Computed values

Within r2SCAN, ZrTl2Si3O9 in P6_3/m is found to have a volume of 14.6 Å³/atom.
Within r2SCAN shifted to the HSE06 gap, ordered LiBa0.5Ca0.5As in P-3m1 is found to have a refractive index at long wavelengths of 2.82, an electronic permittivity of 7.93, a refractive index at 589 nm of 3.39, a birefringence at long wavelengths of 0.200, a birefringence at 589 nm of 0.316 and an onset of direct absorption at 1 per μm of 1.63 eV.